Calculated properties

When Pb9Ti7O32 (space group Fmm2) (no spin) is calculated with HSE06, the formation energy is -1.7 eV/atom.

We ran r2SCAN+rVV10 on FeMn3S6 (space group P1) and found that its net magnetization is 0.0 μ_B/atom.

When the (110) face of ZnCuAgGeSe4 (space group I-4) is calculated with r2SCAN+rVV10 (remark: perhaps lowered by a distortion), the surface energy σ is 0.6 J m⁻².

When AlZr2 (space group I4/mcm) is calculated with r²SCAN, the density is 5.51 g/cc, the cohesive energy of the solid is 5.35 eV/atom and the D(E_F) is 0.939 per eV per atom. When AlZr2 (phase not stated) is measured, the density is 5.654 g/cm³ (X-ray density).

We ran BEEF-vdW, on RPBE's structures on the (10-11) surface of Ca3Ag2Al7 (space group R-3m) and found that its E_ads(N) from BEEF-vdW is -1.15 eV.

When Zn2PtO4 (space group Imma) is calculated with derived from HSE06, and from the study of doping limits (r2SCAN, against HSE06's band edges), the Fermi energy range ΔE_F between the two doping limits is 1.20 eV.

We ran r²SCAN on Cu3SiTe4 (space group I-42m) and found that its modulus of elasticity in shear is 22 GPa and its Young's modulus of elasticity is 60 GPa.

When calcite-type GaBO3 is calculated with r²SCAN, the density is 4.98 g/cc, the energy relative to competing phases is -28 meV/atom and the cohesive energy of the solid is 5.85 eV/atom.

When In3Se4 (space group R-3m) is calculated with optB86b-vdW, the density is 5.35 g/cc, the energy relative to competing phases is 71 meV/atom and the D(E_F) is 0.53 per eV per atom.

We ran the study of adsorption in HSE06+D4 (starting from r2SCAN's structures) on the (31-2) face of Ni4ZnO5 (space group C2/m) and found that its H adsorption energy (HSE06+D4) is 1.01 eV.

We ran HSE06 on BTe (space group R-3m) and found that its theoretical minimum vertical gap between the valence and conduction bands is 3.26 eV and its theoretical band gap in the presence of spin-orbit coupling is 1.83 eV.

When Co7Gd2B3 (space group P6/mmm) is calculated with r²SCAN (remark: the magnetic order is undecided), the net magnetization is 0.1 μ_B/atom. Experiment gives it a saturation moment per atom of 0.688 μB.

When the (110) face of Heusler SnZrCo2 (space group Fm-3m) is calculated with RPBE, the O adsorption energy (RPBE) is -1.51 eV.

We ran r²SCAN on the (0001) face of Pd7Sr3B2 (space group R-3m) and found that its adsorption energy of intact H2S (r²SCAN) is -0.69 eV.

We ran r2SCAN+rVV10 on Ta2FeS6 (space group P-31m) and found that its density is 5.71 g/cc, its energy relative to competing phases is 57 meV/atom, its cohesive energy of the solid is 5.39 eV/atom and its D(E_F) is 0.39 per eV per atom.

When Ba2CdSe3 (space group Pnma) is calculated with r2SCAN+rVV10, the formation energy is -1.9 eV/atom.

We ran r²SCAN on Pt2MgSc3 (space group Pmc21) and found that its density is 7.59 g/cc, its energy relative to competing phases is 17 meV/atom, its cohesive energy of the solid is 5.18 eV/atom and its D(E_F) is 0.93 per eV per atom.

When ZnHgCa2Se4 (space group I-42m) is calculated with r²SCAN, the density is 4.53 g/cc, the energy relative to competing phases is 210 meV/atom and the cohesive energy of the solid is 3.26 eV/atom.

We ran the study of doping limits (r2SCAN, against HSE06's band edges) on CdAg2SiSe2S2 (space group C2) and found that its n-type Fermi-level pinning position below the conduction band edge is 0.67 eV and its VBM-referenced Fermi energy at the hole-doping limit is 0.23 eV.

We ran r²SCAN on Pd5Mo3 (space group Pmm2) and found that its density is 11.25 g/cc, its energy relative to competing phases is 71 meV/atom, its cohesive energy of the solid is 4.68 eV/atom and its D(E_F) is 0.69 per eV per atom.

We ran HSE06 on ZrGeO4 (space group I41/amd) and found that its theoretical minimum vertical gap between the valence and conduction bands is 6.31 eV.

When In6Te7 (space group P21/m) is calculated with r2SCAN+rVV10, the density is 6.48 g/cc, the energy relative to competing phases is 55 meV/atom, the cohesive energy of the solid is 2.95 eV/atom and the D(E_F) is 0.04 per eV per atom.

We ran HSE06+D3 on MgPb2TeO6 (space group Fm-3m) and found that its formation energy is -1.5 eV/atom.

We ran r²SCAN on AuBi2 (space group C2/c) and found that its net magnetization is 0.0 μ_B/atom.

We ran RPBE on AlAu4 (space group I4/m) (remark: +0.24 eV and +0.34 eV on other faces) and found that its H adsorption energy (RPBE) is 0.12 eV.

We ran r2SCAN+rVV10 on Ga2GeO5 (space group P-1) and found that its volume is 10 Å³/atom.

When In15PdSe16S8 (space group P1) is calculated with r2SCAN+rVV10, the volume is 32 Å³/atom.

When ZrSr16Ge15O48 (space group Fm-3m) is calculated with r2SCANh, the formation energy is -2.5 eV/atom.

We ran r²SCAN on Al2AuZr (space group P4/mmm) and found that its formation energy is -0.6 eV/atom.

When ordered Hg0.25Cd0.75Te (space group P-43m) is calculated with r2SCAN+rVV10, the bulk elastic modulus is 43 GPa.

When the (20-1) face of WAlO4 (space group C2/m) is calculated with r²SCAN, the adsorption energy of intact CH4 (r²SCAN) is -0.18 eV.

We ran r²SCAN on BaMg5Hg2 (space group Immm) and found that its formation energy is -0.3 eV/atom.